Calculated properties

| Compound | Space group | Case | Method | Remark | Result |
|---|---|---|---|---|---|
| CdHgSSe | P222, #16 | (2,2) superlattice | PET-MAD-S 1.6 (machine-learned potential) | - | bulk modulus 52 GPa |
| NbOS | - | sheet, two layers, parallel, O over a hollow | PBE+D3(BJ) | - | density of states within about 0.2 eV of the Fermi level 1.196 states/eV per atom; binding energy of the two layers 0.456 J/m² |
| ZnCNi3 | Pm-3m | - | PBE | - | volume 11 Å³ per atom |
| InGaSe2 | - | nanosheet | PBE+D3(BJ) | - | calculated smallest direct gap 1.626 eV |
| CoPd | R-3m | 2 + 2 superlattice | PBE | - | density 10.31 g/cm³; mean distance to the nearest neighbour 2.538 Å; lattice constant a 2.681 Å; lattice constant c 25.68 Å; mean distance from Pd to its 12 nearest neighbours 2.714 Å; mean distance from Co to its 12 nearest neighbours 2.610 Å |
| Th2N2BrCl | P4mm, #99 | (1,1) superlattice | r²SCAN+SOC | - | volume 21 Å³ per atom |
| NbS2 | - | nanosheet | PBE+D3(BJ) | - | work function 6.1 eV |
| cubic CsSnBr3 | - | - | PET-OMAD-S (machine-learned potential) | - | volume 38 Å³ per atom |
| AlGaAs2 | P3m1 | 3 + 3 superlattice | PBEsol | - | calculated band gap 0.8 eV |
| TiMoSe4 | P-6m2 | - | PBE+D3(BJ) | - | volume 20 Å³ per atom |
| ZrSSe | - | nanosheet | r2SCAN | doubtful | electron affinity 5.1 eV |
| Ti2CuRuNi2Al2 | P4mm | 1 + 1 superlattice | PET-OMat-S (machine-learned potential) | - | shear modulus (Hill average) 61.22 GPa; Young's modulus (Hill average) 162.4 GPa; elastic constant C11 218.7 GPa; elastic constant C12 124.5 GPa; elastic constant C13 129.7 GPa; elastic constant C33 197.0 GPa |
| TaSSe | P-6m2, #187 | - | PBE+rVV10L | doubtful | density of states within about 0.4 eV of the Fermi level 0.637 states/eV per atom |
| SnSSe | - | nanosheet | optB86b-vdW | doubtful | ionization potential 6.1 eV |
| PdCuInBi | P3m1, #156 | - | r2SCAN | - | density 9.967 g/cm³; mean distance to the nearest neighbour 2.692 Å; lattice constant a 4.196 Å; lattice constant c 5.395 Å; mean distance from In to its 6 nearest neighbours 2.756 Å |
| Au2CuIn | Pmmm, #47 | - | MACE-MPA-0 (machine-learned potential) | - | volume 18 Å³ per atom |